LaBiO2Se (P21/m), +1.5% uniaxial strain along [001] by r²SCAN+D3(BJ) -> calculated band gap 2.6 eV
BeMgGe2As4 (I-4), at the lattice parameters of MgBeGe2P4 by DFT-PBEsol (remark: doubtful) -> mean electronic relative permittivity 12.32, long-wavelength refractive index (mean over directions) 3.510
ReWS3Te (P3m1) by r²SCAN+rVV10 -> volume 19 Å³/atom
HgZnS2 (P3m1) by DFT-HSE06 -> density 5.990 g/cm³, mean distance to the nearest neighbour 2.421 Å, lattice constant a 3.996 Å, lattice constant c 13.23 Å, mean distance from the S site to its 4 nearest neighbours 2.462 Å